Calculated properties

formula  space group  system  measured  method  remark  ionization energy [eV]
BN  P-6m2  sheet, 3 layers  -  LDA  -  6.04
rhombohedral GeSb₂Te₄  R3m, #160  sheet, 1 layer thick  -  optB88-vdW  doubtful  5.33
InGaBP3  P3m1  (11-20) surface, 7.5 Å film  -  PBE+D3  -  5.12
orthorhombic AlSc₂N₃ (001) surface  Immm, #71  9.2 Å thick layer  -  PBE  -  3.28
hexagonal ZnS (11-20) surface  -  5.8 Å thick layer  ZnS (phase not stated): ionisation energy = 7.5 eV (photothreshold)  PBE  -  6.25
orthorhombic Al₂O₃ (010) surface  Pnnm, #58  14.6 Å thick layer  -  r2SCAN  -  7.83
hexagonal AgLaO₂ (11-20) surface  P6₃/mmc, #194  9.6 Å thick layer  -  PBE+D3(BJ)  -  3.89
monoclinic AlGa₃N₄ (010) surface  Cm, #8  4.7 Å thick layer  -  PBE  -  5.46
Si₂AsP  -  sheet  -  PBE  doubtful  5.64
Ga2AlSb3  P3m1  (11-20) surface, 4.4 Å film  -  HSE06@PBE  -  5.24
rhombohedral Co₂NbScSb₂ (11-20) surface  R3m, #160  8.3 Å thick layer  -  LDA  -  4.41
trigonal Al₆SbP₂As₃ (10-10) surface  P31m, #157  18.1 Å thick layer  -  PBE  -  5.24
PtSnS₄  -  sheet  -  r2SCAN  -  6.40
tetragonal MgC₂ (001) surface  I4/mmm, #139  14.1 Å thick layer  -  LDA  -  6.99
trigonal ZnMgSSe (11-20) surface  P3m1, #156  10.0 Å thick layer  -  PBEsol  -  6.02
trigonal AlGaInAs₃ (11-20) surface  P3m1, #156  6.2 Å thick layer  -  HSE06@PBE  -  5.52
monoclinic Ga₅InTe₆  Cm, #8  sheet, 1 layer thick  -  optB88-vdW  -  5.12
KAlF4  I-4m2  (100) surface, 14.6 Å film  -  HSE06@PBE  -  10.75
tetragonal CaSrPCl (110) surface  P4/mmm, #123  6.1 Å thick layer  -  revPBE+D3(BJ)  -  3.53
Cd2SeTe  R3m  (11-20) surface, 11.1 Å film  -  HSE06@PBE  -  5.84
GeBiSbTe4  R3m  sheet, 2 layers  -  rev-vdW-DF2  doubtful  4.84
InSb3Se3Te3  -  neutral Te-on-Se antisite (site 2 of 3) in a sheet, 20-atom cell  -  HSE06@PBE  -  5.27
HgZnS2  R3m  (11-20) surface, 7.9 Å film  -  HSE06@PBE  -  6.55
rhombohedral HfSiC₂ (11-20) surface  R3m, #160  9.9 Å thick layer  -  vdW-DF-cx  -  3.91